Computed values

formula	symmetry	method	quasiparticle renormalization factor Z at the VBM	quasiparticle weight at the conduction band minimum
KBi2CuS4	Cmc21	GW (G₀W₀@r²SCAN)	0.68	0.78
SrYCuTe2S	Cmcm	GW (G₀W₀@r²SCAN)	0.75	0.78
AgSnF5	C2/c	GW (G₀W₀@r²SCAN)	0.77	0.86
Mg3HfTi2N6	C2/m	GW (G₀W₀@r²SCAN)	0.76	0.76